## NEt3 adsorbed on amorphous Si3N4 with 4.3 NH2 and 4.3 NH per nm², coverage 0.86 per nm², intact
r²SCAN+rVV10 results
remark: one small patch, and a learned potential made the glass; the surface is metastable, as it has a lower form
deformation energy of the surface: 0.03 eV
deformation energy of the adsorbate: 0.04 eV
interaction energy of the deformed adsorbate and surface: -0.74 eV
nonlocal dispersion term of the adsorption energy: -0.38 eV

## amorphous InGaZnO4 (cooled at 270 K/ps), In atom (bonded to 5 O at 2.07 to 2.33 Å) (the higher in coupling of 2 such), defect-free, quenched sample 4
r²SCAN with semicore states results
remark: such values missed their lab check, which had only other elements; a learned potential made the glass
quadrupole coupling C_Q of ¹¹⁵In: 470 MHz

## a single Ir adatom on Ir(111) with Cr in a quarter of its top layer
GGA-PBEsol results
remark: not checked against measurements; the added element's arrangement is assumed
hopping diffusion barrier in the easiest direction: 0.816 eV

## gas-phase dissociative electron attachment e⁻ + InCl2(StBu) → InCl(StBu)⁻ + Cl
B2GP-PLYP-D3(BJ)//ωB97X-D3(BJ) results
remark: not checked against measurements
thermochemical threshold energy at 0 K: 0.90 eV

## gas-phase reaction Si(NMe2)3(OPh) → Si(NMe2)3 + OPh
a collision-limit estimate on ωB97M-V//PBE0-D3(BJ) results
remark: not checked against measurements
log10 of an upper bound on the high-pressure rate constant in s⁻¹ (200 °C): -28.9
log10 of an upper bound on the high-pressure rate constant in s⁻¹ (300 °C): -20.2
log10 of an upper bound on the high-pressure rate constant in s⁻¹ (400 °C): -14.1

## Ga₂O₃ in the amorphous phase, Ga atom (neighbours O at 1.84, 1.91, 1.97 and 2.01 Å; H at 1.71 Å; nearest metal Ga at 2.85 Å; 1.71 Å from the defect) at an O vacancy holding two H (charge +2; as one H on metal and a hydroxyl; the missing O was bonded to 3 Ga; nearest metals Ga at 1.8 Å, Ga at 1.9 Å, Ga at 2.4 Å, Ga at 3.1 Å and Ga at 3.5 Å)
r2SCAN meta-GGA results
remark: such values missed their lab check; a learned potential made the glass; the sign means little, as η is near 1
quadrupole coupling C_Q of ⁷¹Ga: 14.3 MHz
field-gradient asymmetry η: 0.95

## atomic N adsorbed on bare α-quartz SiO2(0001), closed by siloxane bridges, coverage 0.70 per nm², reacted: NO (with O from the surface, on Si)
rev-vdW-DF2//r²SCAN+rVV10 results
remark: not checked against measurements; other products may be lower
reactive adsorption energy from the gas (negative if exothermic): -0.79 eV

## BaMg₄Si₃ (P4/mmm), r2SCAN structure
r²SCAN+SOC results
ballistic conductance per area (across the (001) plane): 0.0481 ×10¹⁵ S/m²
ballistic conductance per area (across the (100) plane): 0.0669 ×10¹⁵ S/m²
ballistic conductance per area (across the (110) plane): 0.0707 ×10¹⁵ S/m²
ballistic conductance per area (across the (101) plane): 0.0671 ×10¹⁵ S/m²
ballistic conductance per area (across the (111) plane): 0.0691 ×10¹⁵ S/m²

## the Σ59 (553)[1-10] symmetric tilt grain boundary in rock-salt ZrN
RPBE results
remark: not checked against measurements; the cut leaves faces that lie above the crystal's plain ones
work of separation: 2.82 J/m²

## gas-phase reaction [Ga(SH)3]2 → 2 Ga(SH)3
ωB97M(2)//PBE0-D3(BJ) results
remark: not checked against measurements
dissociation enthalpy at 298 K: 90.6 kJ/mol

## amorphous In-Ga-Zn oxide (In:Ga:Zn = 2:1:3), Ga atom (bonded to 4 O; 3.40 Å from the defect) at interstitial H (charge +1; as a hydroxyl; nearest metals Zn at 2.5 Å, Zn at 2.5 Å, In at 2.7 Å, Zn at 2.7 Å and In at 3.0 Å)
r2SCAN meta-GGA results
remark: such values missed their lab check; a learned potential made the glass; the sign means little, as η is near 1
quadrupole coupling C_Q of ⁷¹Ga: 16.1 MHz
field-gradient asymmetry η: 0.92

## indium zinc oxide (amorphous, 1 In per 1 Zn), Zn atom (bonded to 5 O at 2.04 to 2.15 Å), defect-free, quenched sample 3
r²SCAN with semicore states results
remark: such values missed their lab check; a learned potential made the glass
quadrupole coupling C_Q of ⁶⁷Zn: 16.0 MHz

## SiF(CH₃)₃_ads on molybdenum (110)
detailed balance with unit sticking on rev-vdW-DF2 results
remark: this method missed its lab check on binding energies
log10 of the desorption rate constant in s⁻¹ (200 °C): 10.5
log10 of the desorption rate constant in s⁻¹ (300 °C): 11.4
log10 of the desorption rate constant in s⁻¹ (400 °C): 11.9

## magnesium-doped HfO₂, monoclinic P21/c polymorph, 9.38% cation-site substitution, 4.69% of O sites vacant as compensation, stress-free, one quasi-random Hf29Mg3O61 cell
HSE06 hybrid DFT results
remark: not checked against measurements
shortest edge of the pseudocubic cell: 5.135 Å
middle edge of the pseudocubic cell: 5.135 Å
longest edge of the pseudocubic cell: 5.285 Å

## coherent epitaxial Re film on Rh(100)
RPBE results
remark: the same calculation in r2SCAN+rVV10 missed its lab check on wetting
energy per atom to add monolayer 1 from the unstrained bulk metal (negative if it wets): 0.64 eV
energy per atom to add monolayer 2 from the unstrained bulk metal: 0.02 eV
energy per atom to add monolayer 3 from the unstrained bulk metal: -0.03 eV
change in surface energy from the first monolayer, against the bulk metal: 1.39 J/m²
binding energy per atom of the first monolayer against free atoms (positive if bound): 6.40 eV
energy per atom to bury the first monolayer under the substrate's top layer: -1.16 eV

## lanthanum-doped tetragonal ZrO₂ (space group P42/nmc) with La on 12.5% of its cation sites and compensating vacancies on 3.12% of its O sites, clamped to the polar phase's (111) plane at +2% biaxial strain, in its own lowest orientation, one quasi-random Zr28La4O62 cell
r²SCAN+rVV10 results
remark: the tetragonal cell is distorted, and is tetragonal only on average
volume per cation site: 35.64 Å³
mean in-plane stress (positive if tensile): 4.3 GPa

## otherwise H-covered Si(001)-2×1 with rebonded SB steps, reaction SiH3CH3(g) → SiH2CH3* + H* (dissociative adsorption) at two neighbouring rebonded atoms at a step's foot (bare Ge and bare Ge), 4.73 nm² cell
rev-vdW-DF2//r²SCAN+rVV10 results
remark: not checked against measurements
adsorption energy before reaction (negative if bound): -0.61 eV
reaction energy (from the separated reactants to the product): -1.88 eV

## baddeleyite-type hafnia, Ruᵢ, charge -1, spin 1/2, about C1 symmetry, nucleus: O with 1 Ru at 2.11 Å and 4 Hf at 2.13 to 2.35 Å, 2.11 Å from the atom with the most spin
DD-PBE0 on HSE06 geometries results
remark: this charge is never the stable one
isotropic ¹⁷O hyperfine coupling a: -9.26 MHz
axial ¹⁷O hyperfine coupling b (A∥ = a + 2b): -0.85 MHz
quadrupole coupling eQVzz/h of ¹⁷O: -2.66 MHz
net spin on the atom (in its Voronoi cell): 0.002 electrons

## Cu2O(100) with 5.6 bridging OH per nm² (a model of copper's native oxide), reaction AlMe3 → AlMe2* + Me* (AlMe3 = trimethylaluminium), 1.43 nm² cell
optB88-vdW//r²SCAN+rVV10 results
remark: r2SCAN+rVV10 missed its lab check on barriers; the saddle covers only part of the step
activation barrier (from the adsorbed state): 1.12 eV
transition-state energy (relative to the separated reactants): -0.19 eV

## fluorinated α-Al₂O₃ (0001) surface with an F coverage of 15.3 nm⁻², top Al atom (originally bonded to 3 O and 3 F) carrying 3 OCH3 (the surface has 3 F fewer), 1.37 nm² cell
r²SCAN+rVV10 results
remark: a state may be metastable
Bader charge of the Al atom: 2.60 e
total Bader charge of the ligands: -2.54 e
outward displacement of the Al atom: 0.11 Å
length of the Al atom's shortest bond to the surface: 1.97 Å
number of the Al atom's remaining bonds to the surface: 3

## gas-phase dissociative ionization e⁻ + GeCl2(NEt2) → GeCl(NEt2)⁺ + Cl + 2 e⁻
PBE0-D3(BJ)//ωB97X-D3(BJ) results
remark: not checked against measurements
thermochemical threshold energy at 0 K: 10.10 eV

## a Si dangling bond (backed by two O and one Si) near the interface of SiO2 on Si(001) (model 2), 0.9 Å into the amorphous SiO2 from interface 1, total charge 0, reaction: Si• + H2 → Si-H + H
LC-ωPBE results
remark: one path at one site in one model; an end point may not be fully relaxed; the same calculation in HSE06 missed its lab check
forward barrier: 0.80 eV
reverse barrier: 0.11 eV
reaction energy (final less initial state): 0.68 eV

## 2H-MoSe2 (P63/mmc), B on Se's site
r²SCAN+rVV10 with HSE06 band edges results
transition level above valence band (0/-1): 0.29 eV
transition level below conduction band (0/-1): 1.10 eV

## adsorbate-free W (110) facet, Cl atom (bonded to 3 W of the surface; one of 4 alike) of the adsorbed product of the step MoCl3* → MoCl2* + Cl* (earlier: MoCl5 dissociates at its bond to Cl, then the fragment gives Cl to the face), coverage 0.88 per nm²
r²SCAN ΔSCF on r²SCAN+rVV10 geometries results
remark: its lab check passed, but had no case like this; one Cl had left the Mo atom beforehand, which the equation doesn't show; the product may have lower forms
core-level Cl 2p3/2 binding energy (from the Fermi level, calibrated to one measured line): 199.46 eV